DFT results

r2SCAN+D4 run on Al4SbSiTe3 [C2/m, monoclinic] finished: ΔEf = -0.30 eV/atom
r2SCANh run on Zn7Cu16GeSi8Te16S16 [P2, monoclinic] finished: ΔEf = -0.43 eV/atom
r2SCAN run on Sc7LuLa8SbAsSe12S8Br2 [P1, triclinic] finished: ΔEf = -2.16 eV/atom
r2SCAN+rVV10 run on CsSbSe2 [P-1, triclinic] finished: ΔEf = -0.85 eV/atom
HSE06 run on Zr5O6S4 [I4/mmm, tetragonal] finished: ΔEf = -2.84 eV/atom
PBEsol run on TiZrN2 [R-3m, rhombohedral] finished: ΔEf = -1.88 eV/atom
HSE06 run on In15BiLa15TlO48 [P1, triclinic] finished: ΔEf = -2.47 eV/atom
r2SCAN run on CaLiB9 [P4/mmm, tetragonal] finished: ΔEf = -0.40 eV/atom
r2SCAN run on SnTiRh2 [P4/mmm, tetragonal] finished: ΔEf = -0.62 eV/atom
r2SCAN+rVV10 run on TiCs2As2 [Ibam, orthorhombic] finished: ΔEf = -0.83 eV/atom
r2SCAN run on W4BaB4 [C2/m, monoclinic] finished: ΔEf = -0.15 eV/atom
r2SCAN+rVV10 run on TeSO5 [P212121, orthorhombic] finished: ΔEf = -1.25 eV/atom
r2SCAN run on Zn6IrRu [Cmcm, orthorhombic] finished: ΔEf = -0.21 eV/atom
r2SCAN+rVV10 run on Sr3TeS2 [Immm, orthorhombic] finished: ΔEf = -2.28 eV/atom
r2SCANh run on Cu12Hg5Sn6BPSe18S5 [P1] finished: ΔEf = -0.34 eV/atom
r2SCAN run on Ti3Lu2Rb2O10 [Pbca, orthorhombic] finished: ΔEf = -3.26 eV/atom